formula	symmetry	functional	volume per atom [Å3/atom]
AcTeBr	Pnma	DFT (r2SCAN)	40.5